Calculations on a Cl atom (bonded to Ti; Cl-Ti 2.19 Å) of intact adsorbed TiCl4 on fluorinated (001)-oriented m-HfO2 slab with 7.6 bridge-bonded F atoms per nm² (areal coverage of 0.95 per square nanometer) with PBEsol ΔSCF on r²SCAN+rVV10 geometries (remark: not checked against measurements; one of several forms of this termination; the surface is metastable, as it has a lower form) yield a ΔBE(Cl 2p3/2) vs. Cl bonded to Ti in TiCl4(g) of -1.66 eV.
Calculations on a Cl atom (bonded to Hf; Cl-Hf 2.36 Å) of intact adsorbed HfCl4 on bare (010)-oriented β-Ga2O3 surface (areal coverage of 0.73 per square nanometer) with r²SCAN ΔSCF on r²SCAN+rVV10 geometries (remark: not checked against measurements; the surface is metastable, as it has a lower form; at best metastable, as a reacted form is lower; a bond of the surface opens) yield a ΔBE(Cl 2p3/2) vs. Cl bonded to Hf in HfCl4(g) of -2.05 eV, an initial-state contribution to the chlorine 2p3/2 chemical shift from chlorine bonded to hafnium in HfCl4 vapour of -0.97 eV and a Cl 2p3/2 core-level shift minus its initial-state part, relative to Cl bonded to Hf in gas-phase HfCl4 of -1.08 eV.
With PBEsol ΔSCF on r²SCAN+rVV10 geometries, we obtain for a Cl atom (bonded to W, and to Si of the surface; one of 2 alike) of intact adsorbed WCl5 on pristine NiSi(010) in the Pnma setting with b as the smallest lattice parameter (areal coverage of 0.89 per square nanometer) (remark: not checked against measurements; the thin slab distorts; the surface is metastable, as it has a lower form; at best metastable, as a reacted form is lower) a ΔBE(Cl 2p3/2) vs. Cl bonded to H in HCl(g) (adsorbate-free surface work function Φ added) of -3.49 eV.
With PBEsol ΔSCF on r²SCAN+rVV10 geometries, we obtain for a Cl atom (in Cl4Mo; bonded to Mo, and to Cu of the surface; one of 2 alike) of the adsorbed product of the step MoCl5 → MoCl4* + Cl* on bare Cu(110) (coverage 0.93 per nm²) (remark: not checked against measurements; the product may have lower forms) a ΔBE(Cl 2p3/2) vs. Cl bonded to H in HCl(g) (adsorbate-free surface work function Φ added) of -4.26 eV.